Task: estimate the r2SCAN meta-GGA result for Ta substituting for Nb in Nb2Mn3Ge (P63/mmc) (1 in 12).
Answer: cell length a 4.922 Å, unit cell dimension c 8.017 Å, mean dopant–neighbour distance over the 16 closest atoms 2.904 Å and lattice volume change on a per-atom basis -0.168 %

Q: What does TASK give for ordered CdS0.8Se0.2 (I-4)?
A: The calculated width of the largest electronic gap close to EF is 2.468 eV and the calculated energy of the lowest unoccupied state relative to the highest occupied state is 2.468 eV.

Q: What does r2SCAN+rVV10 give for the neutral S vacancy (6-fold site) in ordered PbS0.75Te0.25 (Cm) (supercell size: 32 atoms)?
A: The mean outward relaxation of the nearest neighbours around the defect is -0.064 Å and the maximum host-atom displacement is 0.522 Å.

Q: What does SevenNet-l3i5 (machine-learned potential) give for P on the Se site in Cu2PdGeSe4 (I-42m) (1 out of 16)?
A: The ΔE_sub is 0.44 eV.

Task: estimate the HSE12s result for S substituting for Se (site 1 of 2) in Pd3NiSe6 (R3) (1 in 24) (remark: doubtful).
Answer: near-Fermi-level density of states (DOS, window half-width ≈ 0.4 eV) 0.350 states/eV per atom

Q: What does GGA-PBEsol give for Co2NiAl5 (R-3m)?
A: The near-Fermi-level density of states (DOS, window half-width ≈ 0.4 eV) is 0.823 states/eV per atom, the spin polarization around the Fermi energy is -45.49 %, the isotropic shear modulus μ (Hill approximation) is 51.80 GPa, the Young's modulus (Voigt–Reuss–Hill average) is 135.2 GPa, the second-order elastic constant C11 is 199.9 GPa and the second-order elastic constant C12 is 92.11 GPa.

Task: estimate the optB86b-vdW result for a sheet of InRhBr6 (C2) (2 layers).
Answer: IP 6.57 eV

Task: estimate the optB86b-vdW result for Hf on the Rh site in A15 Cr3Rh (Pm-3n) (25% Hf doping).
Answer: near-Fermi-level density of states (DOS, window half-width ≈ 0.4 eV) 1.247 states/eV per atom